DFT results

Formula; Case; Method; Remark; Equilibrium defect charge state across the full band gap of Si0.75Ge0.25 [e]
regular Si-Si bond with added H and OH near the interface of SiO2 on Si0.75Ge0.25(001) strained to Si; 1.6 Å into the Si0.75Ge0.25 from interface 1; HSE06 hybrid DFT; "one site in one model; shallow levels aren't counted; a lower structure may be missing; its depth differs with its charge"; 0.00